Calculated properties

Compound, Case, Method, Remark, Result
gaseous SnMe3(OCH2CF3), "name: trimethyl(2,2,2-trifluoroethoxo)tin", binary-encounter-Bethe (BEB) theory on Hartree-Fock orbitals with an ωB97M-V threshold, this method missed its lab check, peak total electron-impact ionization cross section 19.6 Å²
gaseous MoF, name: molybdenum monofluoride, binary-encounter-Bethe (BEB) theory on G0W0 levels//ωB97X-D3(BJ), not checked against measurements, peak total electron-impact ionization cross section 7.57 Å²; electron energy at the peak of the ionization cross section 76 eV
gaseous SiCl2(NHtBu), name: (tert-butylamido)dichlorosilicon, binary-encounter-Bethe (BEB) theory on G0W0 levels//ωB97X-D3(BJ), this method missed its lab check, peak total electron-impact ionization cross section 23.8 Å²
gaseous TaF4(NHtBu), name: (tert-butylamido)tetrafluorotantalum, binary-encounter-Bethe (BEB) theory on G0W0 levels//ωB97X-D3(BJ), not checked against measurements, peak total electron-impact ionization cross section 21.5 Å²; electron energy at the peak of the ionization cross section 91 eV
gaseous Lu(OH), name: hydroxolutetium, binary-encounter-Bethe (BEB) theory on G0W0 levels//ωB97X-D3(BJ), not checked against measurements, peak total electron-impact ionization cross section 7.47 Å²; electron energy at the peak of the ionization cross section 68 eV
gaseous Sn(OAc)2, name: bis(acetato)tin, binary-encounter-Bethe (BEB) theory on G0W0 levels//ωB97X-D3(BJ), this method missed its lab check, peak total electron-impact ionization cross section 19.4 Å²
gaseous Hf(NHMe)(OMe)3, name: trimethoxo(methylamido)hafnium, binary-encounter-Bethe (BEB) theory on G0W0 levels//ωB97X-D3(BJ), not checked against measurements, peak total electron-impact ionization cross section 25.4 Å²; electron energy at the peak of the ionization cross section 78 eV
gaseous InF2, name: indium difluoride, binary-encounter-Bethe (BEB) theory on Hartree-Fock orbitals with an ωB97M-V threshold, this method missed its lab check, peak total electron-impact ionization cross section 5.59 Å²
gaseous TiMeCl, name: chloro(methyl)titanium, binary-encounter-Bethe (BEB) theory on G0W0 levels//ωB97X-D3(BJ), not checked against measurements, peak total electron-impact ionization cross section 11.5 Å²; electron energy at the peak of the ionization cross section 68 eV
gaseous GaMe(OH)2, name: dihydroxo(methyl)gallium, binary-encounter-Bethe (BEB) theory on Hartree-Fock orbitals with an ωB97M-V threshold, this method missed its lab check, peak total electron-impact ionization cross section 8.98 Å²
gaseous Nb(OH), name: hydroxoniobium, binary-encounter-Bethe (BEB) theory on G0W0 levels//ωB97X-D3(BJ), not checked against measurements, peak total electron-impact ionization cross section 9.32 Å²; electron energy at the peak of the ionization cross section 62 eV
gaseous YCl3(PMe3), name: trichloro(trimethylphosphine)yttrium, binary-encounter-Bethe (BEB) theory on Hartree-Fock orbitals with an ωB97M-V threshold, not checked against measurements, peak total electron-impact ionization cross section 24.7 Å²; electron energy at the peak of the ionization cross section 71 eV
gaseous PbBr3, name: lead tribromide, binary-encounter-Bethe (BEB) theory on G0W0 levels//ωB97X-D3(BJ), "this method missed its lab check; too low, as an outer core shell is left out", peak total electron-impact ionization cross section 17.3 Å²
gaseous SH(NMe2), name: (dimethylamido)hydridosulfur, binary-encounter-Bethe (BEB) theory on G0W0 levels//ωB97X-D3(BJ), this method missed its lab check, peak total electron-impact ionization cross section 12.6 Å²
gaseous BH(NMe2), name: (dimethylamido)hydridoboron, binary-encounter-Bethe (BEB) theory on G0W0 levels//ωB97X-D3(BJ), this method missed its lab check, peak total electron-impact ionization cross section 10.7 Å²
gaseous Te(NH2), name: amidotellurium, binary-encounter-Bethe (BEB) theory on G0W0 levels//ωB97X-D3(BJ), this method missed its lab check, peak total electron-impact ionization cross section 8.70 Å²
gaseous TeOF2, name: difluorooxotellurium, binary-encounter-Bethe (BEB) theory on Hartree-Fock orbitals with an ωB97M-V threshold, this method missed its lab check, peak total electron-impact ionization cross section 6.69 Å²
gaseous Cr(CO)5(PF3), name: pentacarbonyl(trifluorophosphine)chromium, binary-encounter-Bethe (BEB) theory on Hartree-Fock orbitals with an ωB97M-V threshold, not checked against measurements; its ionization threshold is unsure, peak total electron-impact ionization cross section 20.2 Å²; electron energy at the peak of the ionization cross section 106 eV
gaseous AgH, name: silver monohydride, binary-encounter-Bethe (BEB) theory on G0W0 levels//ωB97X-D3(BJ), not checked against measurements, peak total electron-impact ionization cross section 6.37 Å²; electron energy at the peak of the ionization cross section 79 eV
gaseous CoCp(C4H6), name: (butadiene)(cyclopentadienyl)cobalt, binary-encounter-Bethe (BEB) theory on G0W0 levels//ωB97X-D3(BJ), not checked against measurements, peak total electron-impact ionization cross section 26.8 Å²; electron energy at the peak of the ionization cross section 80 eV
gaseous SiH3(CH2SiMe3), name: (trimethylsilylmethyl)silane, binary-encounter-Bethe (BEB) theory on G0W0 levels//ωB97X-D3(BJ), this method missed its lab check, peak total electron-impact ionization cross section 20.7 Å²
gaseous GaMe2(NH3), name: amminedimethylgallium, binary-encounter-Bethe (BEB) theory on Hartree-Fock orbitals with an ωB97M-V threshold, this method missed its lab check, peak total electron-impact ionization cross section 13.0 Å²
gaseous InH2(OH2), name: aquadihydridoindium, binary-encounter-Bethe (BEB) theory on G0W0 levels//ωB97X-D3(BJ), this method missed its lab check, peak total electron-impact ionization cross section 8.31 Å²
gaseous CoCp(NCMe), name: (acetonitrile)(cyclopentadienyl)cobalt, binary-encounter-Bethe (BEB) theory on Hartree-Fock orbitals with an ωB97M-V threshold, not checked against measurements; a ground state's spin is unsure, peak total electron-impact ionization cross section 19.2 Å²; electron energy at the peak of the ionization cross section 84 eV
gaseous Ir(MeCp)(CO)2, name: dicarbonyl(methylcyclopentadienyl)iridium, binary-encounter-Bethe (BEB) theory on G0W0 levels//ωB97X-D3(BJ), not checked against measurements, peak total electron-impact ionization cross section 27.4 Å²; electron energy at the peak of the ionization cross section 76 eV
gaseous OsCp, name: (cyclopentadienyl)osmium, binary-encounter-Bethe (BEB) theory on G0W0 levels//ωB97X-D3(BJ), not checked against measurements; a structure keeps a stray imaginary mode, peak total electron-impact ionization cross section 20.1 Å²; electron energy at the peak of the ionization cross section 66 eV
gaseous Al(iBu), name: isobutylaluminium, binary-encounter-Bethe (BEB) theory on G0W0 levels//ωB97X-D3(BJ), this method missed its lab check, peak total electron-impact ionization cross section 16.0 Å²
gaseous SiF2(NH2)2, name: diaminodifluorosilane, binary-encounter-Bethe (BEB) theory on G0W0 levels//ωB97X-D3(BJ), this method missed its lab check, peak total electron-impact ionization cross section 9.93 Å²
gaseous Sb(NEtMe)2(OH), name: bis(ethylmethylamido)(hydroxo)antimony, binary-encounter-Bethe (BEB) theory on Hartree-Fock orbitals with an ωB97M-V threshold, this method missed its lab check, peak total electron-impact ionization cross section 26.0 Å²
gaseous InH2(NiPr2), name: (diisopropylamido)dihydridoindium, binary-encounter-Bethe (BEB) theory on G0W0 levels//ωB97X-D3(BJ), this method missed its lab check, peak total electron-impact ionization cross section 25.7 Å²
gaseous Ta(NEt)Br3, name: tribromo(ethylimido)tantalum, binary-encounter-Bethe (BEB) theory on G0W0 levels//ωB97X-D3(BJ), not checked against measurements, peak total electron-impact ionization cross section 25.2 Å²; electron energy at the peak of the ionization cross section 66 eV
gaseous TiF2Cl, name: chlorodifluorotitanium, binary-encounter-Bethe (BEB) theory on G0W0 levels//ωB97X-D3(BJ), not checked against measurements, peak total electron-impact ionization cross section 8.91 Å²; electron energy at the peak of the ionization cross section 90 eV